Task: estimate the ωB97M-V/SMD//B3LYP-D4 with no outer waters result for the aqueous species InF(H2O)5²⁺ (singlet with an octahedral ligand arrangement).
Answer: Wiberg bond order from In to F 0.49, lowest Wiberg bond order from In to water 0.30 and highest Wiberg bond order from In to water 0.31

Q: What does rev-vdW-DF2//r2SCAN+rVV10 give for the etch step *RuCl3 + *Cl → RuCl4(g) (the Ru is an adatom, and takes Cl from the terrace) on Ru(0001) with 6.0 Cl/nm² on the terrace (1.01 nm^2 surface supercell) (remark: not checked against measurements; a structure isn't fully relaxed; the open-shell product is less sure)?
A: The overall barrier (largest rise from any state to a later one, desorption included) is 4.91 eV.

Task: estimate the r2SCAN+rVV10 result for Si(OEt)4 adsorbed on bare β-Ga2O3(010) (not dissociated, surface concentration 0.73E14 cm-2) (remark: the surface is metastable, as it has a lower form; a bond of the surface opens).
Answer: shortest bond from adsorbate O to surface Ga 1.88 Å, shortest bond from adsorbate Si to surface O 1.76 Å, largest change in Si-O bond length on adsorption 0.254 Å and largest change in C-O bond length on adsorption 0.037 Å

Q: What does CCSD(T)//ωB97X-D3(BJ) give for the gas-phase dissociative electron attachment e⁻ + V(NH2)3 → V(NH2)2 + NH2⁻ (remark: not checked against measurements)?
A: The thermochemical threshold energy at 0 K is 2.85 eV.